## orthorhombic ScAlN2 (space group Pna2_1)
r²SCAN results
lattice thermal conductivity in r2SCAN at 300 K in the best direction: 43.22 W/(m K)

## trigonal AlGeO3 (space group P-31m)
r²SCAN results
lattice thermal conductivity in r2SCAN at 300 K in the best direction: 50.64 W/(m K)

## orthorhombic YScO3 (space group Pnma)
r²SCAN results
lattice thermal conductivity in r2SCAN at 300 K in the best direction: 3.72 W/(m K)

## corundum-type Mg4Ta2O9 (space group P-3c1)
r²SCAN results
lattice thermal conductivity in r2SCAN at 300 K in the best direction: 8.50 W/(m K)